First-principles data

Within r²SCAN+D3(BJ), MgHg2O3 [P1] (remark: doubtful: the cell and its end members may not have kept one structure) is found to have an energy of mixing from HgO and MgO in the P3221 structure of 136.4 meV/atom.